Simulation summary

Calculations on CsPdAlF6 (space group Pnma) (at 300 K) with r2SCAN yield a median free path of the heat carriers of 1.4 nm, a median v_g (heat carriers) of 1.8 km s⁻¹ and a median τ_ph (heat carriers) of 0.76 ps.
Calculations on Ba4SiAs4 (space group P-43n) (at 300 K) with r²SCAN+rVV10 yield a median free path of the heat carriers of 71 nm, a median v_g (heat carriers) of 1.9 km s⁻¹ and a median τ_ph (heat carriers) of 28 ps.